DFT results

Mo₂ReSiC [No. 63] by r²SCAN -> ρ 10.73 g cm⁻³, ΔE vs. competing phases 153 meV/atom, energy of cohesion 6.32 eV/atom, D(EF) 0.67 per eV per atom
MnPd₂Cu [No. 225] by r²SCAN -> ρ 9.79 g cm⁻³, ΔE vs. competing phases 14 meV/atom, energy of cohesion 4.18 eV/atom, D(EF) 0.20 per eV per atom
LiAl3 [I4/mmm] by r²SCAN -> ρ 2.28 g cm⁻³, ΔE vs. competing phases 23 meV/atom, energy of cohesion 3.16 eV/atom, D(EF) 0.33 per eV per atom
CaBiS2Cl [C2/m] by r²SCAN+rVV10 -> ρ 4.45 g cm⁻³, ΔE vs. competing phases 21 meV/atom, energy of cohesion 3.99 eV/atom
AgCaO₂ [No. 67] by r²SCAN+rVV10 -> ρ 5.71 g cm⁻³, ΔE vs. competing phases -6 meV/atom, energy of cohesion 4.55 eV/atom, D(EF) 0.19 per eV per atom
CaGa₃ [No. 221] by r²SCAN -> ρ 5.25 g cm⁻³, ΔE vs. competing phases 195 meV/atom, energy of cohesion 2.94 eV/atom, D(EF) 0.36 per eV per atom
MoZn₉ [No. 65] by r²SCAN -> ρ 8.08 g cm⁻³, ΔE vs. competing phases 42 meV/atom, energy of cohesion 1.88 eV/atom, D(EF) 0.23 per eV per atom
PdGeS [No. 29] by r²SCAN+rVV10 -> ρ 6.85 g cm⁻³, ΔE vs. competing phases -43 meV/atom, energy of cohesion 4.37 eV/atom
RaGa₂Te₄ [No. 97] by r²SCAN+rVV10 -> ρ 5.73 g cm⁻³, ΔE vs. competing phases 6 meV/atom, energy of cohesion 3.44 eV/atom
Rb₂CdGe₄ [No. 44] by r²SCAN+rVV10 -> ρ 3.80 g cm⁻³, ΔE vs. competing phases 54 meV/atom, energy of cohesion 2.87 eV/atom
Au₃ScCl₆ [No. 163] by r²SCAN+rVV10 -> ρ 5.93 g cm⁻³, ΔE vs. competing phases 40 meV/atom, energy of cohesion 3.51 eV/atom
SrIn₄ [No. 12] by r²SCAN -> ρ 6.23 g cm⁻³, ΔE vs. competing phases -14 meV/atom, energy of cohesion 2.69 eV/atom, D(EF) 0.16 per eV per atom
vacancy-ordered double perovskite cesium zirconium iodide by r²SCAN -> ρ 4.49 g cm⁻³, ΔE vs. competing phases -83 meV/atom, energy of cohesion 3.10 eV/atom
MgHfH₄ [No. 123] by r²SCAN -> ρ 6.69 g cm⁻³, ΔE vs. competing phases 33 meV/atom, energy of cohesion 3.27 eV/atom, D(EF) 0.16 per eV per atom
BiO2 [C2/c] by r²SCAN+rVV10 -> ρ 9.54 g cm⁻³, ΔE vs. competing phases -13 meV/atom, energy of cohesion 3.92 eV/atom
Hf₆Zr₂N [No. 164] by r²SCAN -> ρ 11.40 g cm⁻³, ΔE vs. competing phases 7 meV/atom, energy of cohesion 6.51 eV/atom, D(EF) 0.53 per eV per atom